Computed values

Formula; Symmetry; Case; Method; Remark; Transition level above the valence band top at +2% biaxial strain in the (001) plane in the most favourable orientation (+1/0) [eV]
diamond cubic silicon; No. 227; substitutional zinc atom complexed with a substitutional sulfur atom (Zn_Si–S_Si), most stable configuration of each charge state; HSE06 hybrid DFT; a charge isn't stable at this strain; -0.045